PbTaSi2C2Ge2 [P2] was studied in SCAN (remark: doubtful: the average over energy may be far from the value at the Fermi level itself, and can even change the other way), where its density of states within about 0.4 eV of the Fermi level equals 0.293 states/eV per atom.